Simulation summary

When the loss of one H atom from adsorbed CH₃CH₂I to the Ir(111) surface, leaving CH₂CH₂I* and H*, at a chlorine precoverage of 7.8 atoms per nm² (1.03 nm² cell) is calculated with rev-vdW-DF2 (remark: the barrier may be too high, as the path starts above the reactants' lowest state; the layer rearranges into a higher form than its reference, and a lower one may exist; the search may have missed a lower arrangement of the layer), the C-H distance in the transition state (breaking bond) is 1.67 Å, the magnitude of the transition state's imaginary frequency (rigid slab) is 617 cm-1, the net Bader charge on the adsorbate in the transition state is 0.16 e and the zero-point correction to the forward barrier is -0.12 eV.
When the decomposition of chemisorbed or physisorbed CH₃C(CH₃)CH₃ to surface-bound CH₃C(CH₂)CH₃ and H on Al/Ru-terminated RuAl(110) is calculated with rev-vdW-DF2, the C-H distance in the transition state (breaking bond) is 1.39 Å, the magnitude of the transition state's imaginary frequency (rigid slab) is 556 cm-1 and the net Bader charge on the adsorbate in the transition state is -0.22 e.